| Formula | Space group | Case | Theory | Remark | Result | lab value |
|---|---|---|---|---|---|---|
| monoclinic CaFeO2Cl | #12 | - | PBEsol | - | ΔHf -2.00 eV/atom | - |
| rhombohedral GeSi5 | #146 | neutral antisite Ge on the Si sublattice (GeSi) (site 6 of 6), 48-atom cell, Si-rich growth conditions | SevenNet-l3i5 (machine-learned potential) | - | defect formation enthalpy ΔHf -0.19 eV | - |
| Ru3PdAl4 | Pmmm | neutral Ru-on-Al antisite (next to 6 Al and 8 Ru), 32-atom cell | HSE06 | - | average DOS within approximately ±0.4 eV of the Fermi level 0.287 states/eV per atom | - |
| tetragonal SrCu2O2 | #141 | - | HSE06 | - | theoretical largest energy gap near the Fermi level 3.259 eV; theoretical E_gap (HOMO-LUMO) 3.259 eV | band gap = 3.2 eV (p-type) |
| tetragonal CsCl2 | #139 | neutral Ar interstitial (Ar_i), supercell size: 30 atoms | GW (G0W0@r²SCAN) | - | theoretical largest energy gap near the Fermi level 4.964 eV; theoretical E_gap (HOMO-LUMO) 4.964 eV | - |
| hexagonal TiTaAlC | #187 | Mn substitutional on Ti (MnTi), substituted fraction x = 1/8 | r2SCAN | - | substitutional energy 1.82 eV | - |
| Zr2InN | R-3m | (11-20) surface, 4.9 Å film | PET-MAD-S 1.6 (machine-learned potential) | - | surface energy γ 1.83 J/m² | - |
| monoclinic RuCu4Al5 | #8 | neutral H interstitial (H_i), supercell size: 30 atoms | r2SCAN | - | average DOS within approximately ±0.4 eV of the Fermi level 0.287 states/eV per atom | - |
| wurtzite BN | - | In substitutional on B (InB), substituted fraction x = 1/36 | HSE06 | - | theoretical largest energy gap near the Fermi level 6.317 eV; theoretical E_gap (HOMO-LUMO) 6.317 eV | undoped BN (hexagonal, P63/mmc): band gap = 6.4 eV (approximate) |
| In5Ga2P3As4 | Cm | neutral In vacancy (site 2 of 5), 42-atom cell, from the pure elements | HSE06 | doubtful: it includes the strain energy of another functional's geometry | defect formation enthalpy ΔHf 4.20 eV | - |
| Y2ScTe2 | P4/mbm | Hf substituting for Y, 1 in 12 | vdW-DF2 | - | average DOS within approximately ±0.4 eV of the Fermi level 1.069 states/eV per atom | - |
| Hg2ZnS3 | Cmc21 | (100) surface, 18.1 Å film | r2SCAN | - | IP 5.92 eV | - |